{"formula": "Sr2ZrCrO6", "sg": "P4/mmm", "xc": "DFT (PBEsol)", "density [g/cm³]": 5.447, "mean distance to the nearest neighbour [Å]": 2.096, "lattice constant a [Å]": 4.008, "lattice constant c [Å]": 7.868, "mean distance from the Cr site to its 6 nearest neighbours [Å]": 1.950}